First-principles data

formula	space group	functional	result
Sr2Ag2SbP	P-6m2	r2SCAN+rVV10	root-mean-square displacement of strontium along the c axis at 298 K 0.095 Å; square root of the mean-square displacement (MSD) of Sr along an axis normal to c at 298 K 0.108 Å; root-mean-square displacement of silver along the c axis at 298 K 0.146 Å; square root of the mean-square displacement (MSD) of Ag along an axis normal to c at 298 K 0.106 Å; root-mean-square displacement of antimony along the c axis at 298 K 0.136 Å; square root of the mean-square displacement (MSD) of Sb along an axis normal to c at 298 K 0.088 Å
CdO	P63/mmc	DFT-r2SCAN	root-mean-square displacement of cadmium along the c axis at 298 K 0.083 Å; square root of the mean-square displacement (MSD) of Cd along an axis normal to c at 298 K 0.101 Å; root-mean-square displacement of oxygen along the c axis at 298 K 0.094 Å; square root of the mean-square displacement (MSD) of O along an axis normal to c at 298 K 0.103 Å
GaCuTeSe	Cc, monoclinic	r2SCAN+rVV10	rms displacement of Te along the a axis at 298 K 0.096 Å; rms vibrational amplitude of Te in the b direction at 298 K 0.098 Å; root-mean-square displacement of tellurium along the c axis at 298 K 0.100 Å; rms displacement of Se along the a axis at 298 K 0.097 Å; rms vibrational amplitude of Se in the b direction at 298 K 0.099 Å; root-mean-square displacement of selenium along the c axis at 298 K 0.096 Å
AlCa3Na3P4	P63mc, hexagonal	DFT-r2SCAN	root-mean-square displacement of sodium along the c axis at 298 K 0.163 Å; square root of the mean-square displacement (MSD) of Na along an axis normal to c at 298 K 0.139 Å; root-mean-square displacement of calcium along the c axis at 298 K 0.099 Å; square root of the mean-square displacement (MSD) of Ca along an axis normal to c at 298 K 0.112 Å; root-mean-square displacement of aluminum along the c axis at 298 K 0.092 Å; square root of the mean-square displacement (MSD) of Al along an axis normal to c at 298 K 0.086 Å
GaNb3(PO4)6	R3	DFT-r2SCAN	root-mean-square displacement of oxygen along the c axis at 298 K 0.117 Å; square root of the mean-square displacement (MSD) of O along an axis normal to c at 298 K 0.113 Å
LiGeNbO5	Pnma, orthorhombic	DFT-r2SCAN	rms displacement of Nb along the a axis at 298 K 0.066 Å; rms vibrational amplitude of Nb in the b direction at 298 K 0.064 Å; root-mean-square displacement of niobium along the c axis at 298 K 0.069 Å; rms displacement of O along the a axis at 298 K 0.099 Å; rms vibrational amplitude of O in the b direction at 298 K 0.101 Å; root-mean-square displacement of oxygen along the c axis at 298 K 0.090 Å
In3O3N	R-3m, rhombohedral	DFT-r2SCAN	root-mean-square displacement of indium along the c axis at 298 K 0.067 Å; square root of the mean-square displacement (MSD) of In along an axis normal to c at 298 K 0.070 Å; root-mean-square displacement of oxygen along the c axis at 298 K 0.079 Å; square root of the mean-square displacement (MSD) of O along an axis normal to c at 298 K 0.077 Å; root-mean-square displacement of nitrogen along the c axis at 298 K 0.068 Å; square root of the mean-square displacement (MSD) of N along an axis normal to c at 298 K 0.075 Å
VCuCaTe3	P21/m, monoclinic	r2SCAN+rVV10	rms displacement of V along the a axis at 298 K 0.103 Å; rms vibrational amplitude of V in the b direction at 298 K 0.119 Å; root-mean-square displacement of vanadium along the c axis at 298 K 0.113 Å; rms displacement of Te along the a axis at 298 K 0.112 Å; rms vibrational amplitude of Te in the b direction at 298 K 0.107 Å; root-mean-square displacement of tellurium along the c axis at 298 K 0.107 Å
ZnFe(PO4)2	P21/m	r2SCAN+U	rms displacement of Zn along the a axis at 298 K 0.101 Å; rms vibrational amplitude of Zn in the b direction at 298 K 0.092 Å; root-mean-square displacement of zinc along the c axis at 298 K 0.093 Å; rms displacement of Fe along the a axis at 298 K 0.083 Å; rms vibrational amplitude of Fe in the b direction at 298 K 0.077 Å; root-mean-square displacement of iron along the c axis at 298 K 0.080 Å
K3PuO4(OH)2·2H2O	P21/c, monoclinic	DFT-r2SCAN	rms displacement of K along the a axis at 298 K 0.144 Å; rms vibrational amplitude of K in the b direction at 298 K 0.139 Å; root-mean-square displacement of potassium along the c axis at 298 K 0.129 Å; rms displacement of Pu along the a axis at 298 K 0.103 Å; rms vibrational amplitude of Pu in the b direction at 298 K 0.094 Å; root-mean-square displacement of plutonium along the c axis at 298 K 0.095 Å
NiGeTeO6	P-31c, trigonal	r2SCAN+U	root-mean-square displacement of nickel along the c axis at 298 K 0.071 Å; square root of the mean-square displacement (MSD) of Ni along an axis normal to c at 298 K 0.069 Å; root-mean-square displacement of germanium along the c axis at 298 K 0.067 Å; square root of the mean-square displacement (MSD) of Ge along an axis normal to c at 298 K 0.053 Å; root-mean-square displacement of tellurium along the c axis at 298 K 0.060 Å; square root of the mean-square displacement (MSD) of Te along an axis normal to c at 298 K 0.049 Å
Cu2Mg2Sr3As4	P-3m1, trigonal	DFT-r2SCAN	root-mean-square displacement of strontium along the c axis at 298 K 0.091 Å; square root of the mean-square displacement (MSD) of Sr along an axis normal to c at 298 K 0.093 Å; root-mean-square displacement of magnesium along the c axis at 298 K 0.094 Å; square root of the mean-square displacement (MSD) of Mg along an axis normal to c at 298 K 0.095 Å; root-mean-square displacement of copper along the c axis at 298 K 0.104 Å; square root of the mean-square displacement (MSD) of Cu along an axis normal to c at 298 K 0.099 Å